Crystal; Case; Functional; Remark; Mean energy of the minority-spin Ta d level in the conduction band relative to the VBM [eV]; Minimum energy of the minority-spin Ta d band within the conduction band, measured from the valence-band edge [eV]; top of the minority-spin Ta d level in the conduction band above the valence band edge [eV]; Occupation of the minority-spin Ta d state in the CB [%]; Ta projection of the minority-spin Ta d-like band in the CB [%]
rutile GeO2 (P42/mnm) containing 2.2×10²¹ cm⁻³ substitutional Ta on Ge sites (6.25% site fraction); periodically repeated neutral dopants, lattice constants fixed at the undoped r2SCAN values, no SOC; TASK on r²SCAN geometries; not checked against measurements; 6.06; 5.50; 6.80; 0.0; 60